PbCaZrTiO6 (I-4) | DFT (PBE) (remark: doubtful: the cell and its end members may not have kept one structure) | energy relative to the composition-weighted average of PbCaTi2O6 and PbCaZr2O6 in their I-42m forms: 4.036 meV per atom